First-principles data

boron interstitial in the subsurface region of Al3Ti(110) (Al-terminated), B: 1.4 at./nm², strongest-binding site 2.15–5 Å deep by rev-vdW-DF2 → height of B above the clean surface's top atoms -3.96 Å, distance from B to the nearest Al 2.12 Å, Bader charge of B -3.00 e
TS for inward diffusion of B at W(110), 1.8 × 10¹⁴ B atoms/cm², between the preferred subsurface site in the top 2.15 Å and the preferred site 2.15–4.3 Å deep by rev-vdW-DF2 → height of B above the clean surface's top atoms -2.69 Å, distance from B to the nearest W 2.05 Å, Bader charge of B -0.84 e